Computed values

Task: estimate the PBE result for Sr<sub>3</sub>Ru<sub>2</sub>SnO<sub>9</sub> (space group Cmmm, #65) (-0.75% biaxial strain in the (001) plane).
Answer: volume 12.8 Å³ per atom

Q: What does PBEsol give for Fe<sub>5</sub>Co<sub>2</sub>Ni<sub>3</sub> (space group P4/mmm, #123) (+2.25% shear strain between [001] and [110])?
A: The density of states within about 0.2 eV of the Fermi level is 0.942 states/eV per atom, the spin polarisation near the Fermi level is -29.03 %, the largest spin moment on one atom is 2.548 μB, the energy relative to the unstrained cell is 2.293 meV/atom and the shear stress is 2.945 GPa.

Task: estimate the PBEsol result for Nb2W2CN (space group P4mm).
Answer: density 12.81 g/cm³, mean distance to the nearest neighbour 2.157 Å, lattice constant a 3.117 Å, lattice constant c 7.730 Å and mean distance from the W site to its first shell of neighbours 2.129 Å

Task: estimate the r²SCAN result for GaAl<sub>2</sub>P<sub>2</sub>As (space group Imm2, #44) (+3% shear strain between [001] and [100]) (remark: without LO-TO splitting).
Answer: top optical phonon 443 cm⁻¹

Task: estimate the PBE+U result for MgMn2O4 (space group Fddd).
Answer: largest spin moment on one atom 3.840 μB

Q: What does PBEsol give for NaY<sub>2</sub>CuS<sub>4</sub> (space group Cmcm, #63) (+0.75% uniaxial strain along [001])?
A: The volume is 21.0 Å³ per atom.

Q: What does PBEsol give for Rb2AgInBr6 (space group Fm-3m) (remark: doubtful)?
A: The shear modulus (Hill average) is 8.24 GPa, the Young's modulus (Hill average) is 22.55 GPa, the elastic constant C11 is 39.90 GPa, the elastic constant C12 is 23.13 GPa, the elastic constant C44 is 8.14 GPa and the Poisson's ratio (Hill average) is 0.369.

Task: estimate the MACE-MPA-0+D3(BJ) (machine-learned potential) result for Y<sub>2</sub>GeSiO<sub>7</sub> (space group Cm, #8).
Answer: volume 13.7 Å³ per atom

Task: estimate the PBEsol result for ZnSiN<sub>2</sub> (space group R3m, #160).
Answer: bulk modulus 186 GPa

Task: estimate the r²SCAN result for TiN.
Answer: bulk modulus 300 GPa
When it is measured, the bulk modulus is 292 GPa.

Q: What does SevenNet-l3i5 (machine-learned potential) give for HfZrGe<sub>2</sub>O<sub>8</sub> (space group Pm, #6)?
A: The bulk modulus is 88 GPa.

Task: estimate the PBE result for GeSi<sub>4</sub>C (space group P3m1, #156).
Answer: density of states within about 0.2 eV of the Fermi level 0.049 states/eV per atom